When SnGa2MgN4 in I-42m, #121 is calculated with a model fitted to full electron-phonon transport (PBEsol, on bands fitted to HSE06's), the maximum n-type power factor is 17 μW/(cm K²).